| compound | method | remark | 0 K thermochemical threshold energy [eV] |
|---|---|---|---|
| gas-phase dissociative electron attachment e⁻ + FeCpMe(CO) → FeCp(CO)⁻ + CH3 | r²SCAN-D4//ωB97X-D3(BJ) | not checked against measurements | 1.01 |